* VMoN2 (P-6m2), Ru_Mo center, substituted fraction x = 1/8: DFT (PBEsol) substitution energy 2.07 eV
* Sc3AlN4 (I4/mmm), Sn substituting for Sc (site 2 of 2), 1 in 12: DFT (PBE) substitution energy 5.15 eV